NaBaCoWO6 (space group F-43m) (no spin) was studied in r²SCAN, where its D_calc equals 7.19 g/cm3 and its cohesive energy Ec equals 5.48 eV per atom.
Within r2SCAN+rVV10, FeSbSe (space group P21/c) is found to have a D_calc of 7.99 g/cm3, an energy above the lowest-energy combination of other phases of 81 meV per atom and a cohesive energy Ec of 3.65 eV per atom. Experimentally, it has a density of 7.65 g/cm³ (arsenopyrite type, 298 K, X-ray density).